DFT (r2SCAN) run on TaW8Mo3 intermetallic in C2/m, (2 0 -1) surface plane, top layer a half layer of Ta, then Mo finished: surface energy per unit area = 3.95 J/m²